First-principles data

Crystal & Symmetry & System & Method & Result \\
\hline
Cs2TaBr6 & P-3m1 & (0001) surface, 12.5 Å film & DFT (LDA) & workfunction 3.75 eV \\
FrRb4H5 & Immm & - & DFT-PBEsol & calculated largest eigenvalue gap in the neighborhood of the Fermi level 2.317 eV; calculated electronic gap between occupied and empty levels 2.317 eV \\